Computed values

Formula; Symmetry; Functional; Total magnetic moment per atom [μB per atom]
tetragonal CsGaPo2; I4/mcm, no. 140; r²SCAN; 0.00
trigonal PbGe5O12; P-31m, no. 162; r²SCAN; 0.00